Simulation summary

crystal, space group, functional, result
YZr2As3, P-3m1, anisotropic Eliashberg theory in PBEsol, critical temperature within the anisotropic Migdal–Eliashberg formalism 0.5 K
La5AcIn2, I4/mmm, DFT-PBEsol, logarithmic average phonon frequency ω_log 7.0 meV; clean-limit London penetration depth 78 nm; ξ_0 (clean limit) 16 nm; spread of SC gap Δ(k) over the FS 23 %; λ × mean-squared phonon energy 93 meV²; J_d (clean limit) 101 MA/cm²
NaZrO4B, Pnma, "r2SCAN, of the electrons alone, at long wavelengths", refractive index 1.786; birefringence 0.290
Th3Cu2P2O4, R-3m, DFT-r2SCAN, heat of formation -2.65 eV per atom